DFT results

chalcopyrite cadmium silicon arsenide, temperature: 300; self-consistent phonons (a learned potential corrected by r²SCAN, on DFT's structure as the potential relaxed it when warm); minimum static SCPH frequency in the supercell at 300 K with a machine-learned potential corrected to r2SCAN 38 1/cm; SCPH static frequency of the lowest cell-doubling phonon at 300 K with an r2SCAN-corrected MLIP 42 1/cm; lowest static optical phonon frequency at Γ (SCPH, r²SCAN-corrected potential, 300 K) 49 1/cm; SCPH static frequency of the lowest Γ-point optical mode (if polar) at 300 K with an r2SCAN-corrected MLIP 49 1/cm; vibrational anharmonicity σ at 300 K calculated by SCPH with an r2SCAN-corrected machine-learning force field 0.2; V(300 K) from SCPH with an ML potential corrected to r²SCAN 24.12 Å³/atom
Mg₈CuAg₇Sb₈ [C2], temperature: 300; self-consistent phonons (a learned potential corrected by r²SCAN+rVV10, on DFT's structure as the potential relaxed it when warm); minimum static SCPH frequency in the supercell at 300 K with a machine-learned potential corrected to r2SCAN 22 1/cm; SCPH static frequency of the lowest cell-doubling phonon at 300 K with an r2SCAN-corrected MLIP 22 1/cm; lowest static optical phonon frequency at Γ (SCPH, r²SCAN-corrected potential, 300 K) 22 1/cm; SCPH static frequency of the lowest Γ-point optical mode (if polar) at 300 K with an r2SCAN-corrected MLIP 22 1/cm; SCPH anharmonicity parameter σ at T = 300 K with quantum nuclear motion, using an interatomic potential corrected to the r2SCAN level 0.31; V(300 K) from SCPH with an ML potential corrected to r²SCAN 22.13 Å³/atom
ternary skutterudite Ge3Ir2Se3 [R-3], temperature: 300; self-consistent phonons (a learned potential corrected by r²SCAN+rVV10, on DFT's structure as the potential relaxed it when warm); minimum static SCPH frequency in the supercell at 300 K with a machine-learned potential corrected to r2SCAN 50 1/cm; SCPH static frequency of the lowest cell-doubling phonon at 300 K with an r2SCAN-corrected MLIP 50 1/cm; lowest static optical phonon frequency at Γ (SCPH, r²SCAN-corrected potential, 300 K) 72 1/cm; degree of anharmonicity at 300 K (SCPH, machine-learned potential corrected to r2SCAN+rVV10) 0.16; V(300 K) from SCPH with an ML potential corrected to r²SCAN 19.88 Å³/atom; vibrational free energy F_vib at T = 300 K (SCPH, r²SCAN-corrected ML potential) -12.4 meV per atom
HgGe₃Si₄As₂ [C2], temperature: 300; self-consistent phonons (a learned potential corrected by r²SCAN+rVV10, on DFT's structure as the potential relaxed it when warm); minimum static SCPH frequency in the supercell at 300 K with a machine-learned potential corrected to r2SCAN 38 1/cm; SCPH static frequency of the lowest cell-doubling phonon at 300 K with an r2SCAN-corrected MLIP 41 1/cm; lowest static optical phonon frequency at Γ (SCPH, r²SCAN-corrected potential, 300 K) 60 1/cm; SCPH static frequency of the lowest Γ-point optical mode (if polar) at 300 K with an r2SCAN-corrected MLIP 60 1/cm; degree of anharmonicity at 300 K (SCPH, machine-learned potential corrected to r2SCAN+rVV10) 0.18; V(300 K) from SCPH with an ML potential corrected to r²SCAN 22.38 Å³/atom
LiB₁₂ [I4̄2m], temperature: 300; self-consistent phonons (a learned potential corrected by r²SCAN, on DFT's structure as the potential relaxed it when warm); minimum static SCPH frequency in the supercell at 300 K with a machine-learned potential corrected to r2SCAN -84 1/cm; SCPH static frequency of the lowest cell-doubling phonon at 300 K with an r2SCAN-corrected MLIP -23 1/cm; lowest static optical phonon frequency at Γ (SCPH, r²SCAN-corrected potential, 300 K) 99 1/cm; SCPH anharmonicity parameter σ at T = 300 K with quantum nuclear motion, using an interatomic potential corrected to the r2SCAN level 0.29; V(300 K) from SCPH with an ML potential corrected to r²SCAN 7.79 Å³/atom; σ^A (300 K, SCPH, r2SCAN-corrected MLIP, no zero-point motion) 0.30
SrPbLa₂Ni₂Ru₂O₁₂ [R3], temperature: 300; self-consistent phonons (a learned potential corrected by r²SCAN, on DFT's structure as the potential relaxed it when warm); minimum static SCPH frequency in the supercell at 300 K with a machine-learned potential corrected to r2SCAN 47 1/cm; SCPH static frequency of the lowest cell-doubling phonon at 300 K with an r2SCAN-corrected MLIP 47 1/cm; lowest static optical phonon frequency at Γ (SCPH, r²SCAN-corrected potential, 300 K) 59 1/cm; SCPH static frequency of the lowest Γ-point optical mode (if polar) at 300 K with an r2SCAN-corrected MLIP 59 1/cm; SCPH anharmonicity parameter σ at T = 300 K with quantum nuclear motion, using an interatomic potential corrected to the r2SCAN level 0.23; V(300 K) from SCPH with an ML potential corrected to r²SCAN 12.27 Å³/atom
RaPbO₃ [Pm3̄m], temperature: 300; self-consistent phonons (a learned potential corrected by r²SCAN, on DFT's structure as the potential relaxed it when warm); minimum static SCPH frequency in the supercell at 300 K with a machine-learned potential corrected to r2SCAN 42 1/cm; SCPH static frequency of the lowest cell-doubling phonon at 300 K with an r2SCAN-corrected MLIP 42 1/cm; lowest static optical phonon frequency at Γ (SCPH, r²SCAN-corrected potential, 300 K) 91 1/cm; SCPH anharmonicity parameter σ at T = 300 K with quantum nuclear motion, using an interatomic potential corrected to the r2SCAN level 0.27; V(300 K) from SCPH with an ML potential corrected to r²SCAN 16.57 Å³/atom; vibrational free energy F_vib at T = 300 K (SCPH, r²SCAN-corrected ML potential) -13.4 meV per atom
ordered Mg₀.₅Cd₀.₅I₂ [P3̄m1], temperature: 300; self-consistent phonons (a learned potential corrected by r²SCAN+rVV10, on DFT's structure as the potential relaxed it when warm); minimum static SCPH frequency in the supercell at 300 K with a machine-learned potential corrected to r2SCAN 10 1/cm; SCPH static frequency of the lowest cell-doubling phonon at 300 K with an r2SCAN-corrected MLIP 10 1/cm; lowest static optical phonon frequency at Γ (SCPH, r²SCAN-corrected potential, 300 K) 16 1/cm; SCPH static frequency of the lowest Γ-point optical mode (if polar) at 300 K with an r2SCAN-corrected MLIP 16 1/cm; degree of anharmonicity at 300 K (SCPH, machine-learned potential corrected to r2SCAN+rVV10) 0.34; V(300 K) from SCPH with an ML potential corrected to r²SCAN 35.90 Å³/atom